Crystal  System  Theory  Remark  Final-state term of ΔEB(O 1s) relative to the substrate peak [eV]
hydroxylated wurtzite ZnO(0001), with 5.6 bridging OH per nm²  O atom (in CH3O3S; bonded to S, and to Zn of the surface; accepting an H bond from O; one of 3 alike) of the adsorbed product of the step OH* + MeSO3H → O3SMe* + H2O, coverage 0.92 per nm²  r²SCAN ΔSCF on r²SCAN+rVV10 geometries  its lab check passed, but had no case like this; the slab has an unscreened polarization field; the product may have lower forms  1.26